Formula, Symmetry, System, Theory, Result
Al3CuRh, I4mm, same cell size and shape as AgCuAl3, optB88-vdW, mean density of states in a window of roughly ±0.2 eV centred on EF 0.396 states/eV per atom
Li2CsF3, I4/mmm, -, GGA-PBEsol, static εr 11.9